gaseous HBr by PBE0-D3(BJ) -> r(Br–H) 1.42 Å